At the GGA-PBEsol level, the neutral V_Pd defect (10-fold site) in Pd7ZnAs2Te2 [#139] (24-atom supercell, referenced to the pure elements) shows a defect formation energy of 1.6 eV.

At the GGA-PBEsol level, Mg2SiGeP2As2 [#5] (remark: doubtful: two programs disagree under PBEsol) shows a mean electron mass of 0.61 m_e.